According to DFT (PBEsol), FeCoNi<sub>2</sub> in Pmmm has a magnetic moment per atom of 1.4 μB/atom.
According to DFT-LDA, Co<sub>2</sub>CuAu<sub>3</sub>In<sub>6</sub> in P2/m (remark: doubtful) has a magnetic moment per atom of 0.0 μB/atom.
According to DFT-LDA, Pt<sub>2</sub>Ni<sub>3</sub> in C2/m has a magnetic moment per atom of 0.5 μB/atom.
At the DFT (PBE) level, Li<sub>2</sub>MnTa<sub>3</sub>O<sub>8</sub> in R3m shows a magnetic moment per atom of 0.3 μB/atom.
According to DFT (PBE), the (010) surface of CoFe in Amm2 (8.0 Å film) has a magnetic moment per atom of 2.2 μB/atom.
According to r2SCAN meta-GGA, the (001) surface of RuCoSi2 in P21 (13.7 Å film) has a magnetic moment per atom of 0.2 μB/atom.
According to DFT (PBE), Hf<sub>2</sub>CrN<sub>3</sub> in Fmmm has a magnetic moment per atom of 0.4 μB/atom.
At the optB88-vdW level, an isolated sheet of O1-cobalt dioxide in P-3m1 (1 layer) shows a magnetic moment per atom of 0.3 μB/atom.